Computed values

- isolated HfO₂(011) slab of 5 cation layers cleaved from the bulk polar orthorhombic Pmn21 phase, indexed on a 3.4 × 5.1 × 3.8 Å cell, at -1.5% biaxial strain, bare, faces named by its polarization as cut: one-shot HSE06 on r2SCAN+rVV10 orbitals and geometries (remark: not checked against measurements) relative energy of the identically strained bulk counterpart (unstrained monoclinic P21/c bulk taken as zero) 157.4 meV per cation
- free-standing Hf₀.₅Zr₀.₅O₂ slab (parent phase: tetragonal P42/nmc, orientation: (001), cation layers: 6), layered order with alternate Hf and Zr planes, 3.6 × 3.6 × 5.2 Å reference cell for indices, +1.5% biaxial lattice strain, no surface passivation: r2SCAN+rVV10 (remark: not checked against measurements) relative energy of the identically strained bulk counterpart (unstrained monoclinic P21/c bulk taken as zero) 122.5 meV per cation